Calculated properties

Within DFT (r2SCAN), an ordered alloy with C on 1 of 8 Al sites in aluminum nitride (AlN) (space group No. 186) (wurtzite structure, neutral Al7CN8 supercell, space group Cm, sheared on (10-10) along [-12-10], all other stress components relaxed) (remark: the cell distorts with no load, and only one orientation of that was followed) is found to have an Al-N bond length (most elongated bond of this type) under a shear strain of 17.5% of 2.079 angstrom, an Al-N bond length (most elongated bond of this type) under a shear strain of 19% of 2.094 angstrom, an Al-N bond length (most elongated bond of this type) under a shear strain of 21% of 2.121 angstrom and an Al-N bond length (most elongated bond of this type) under a shear strain of 24.5% of 2.244 angstrom.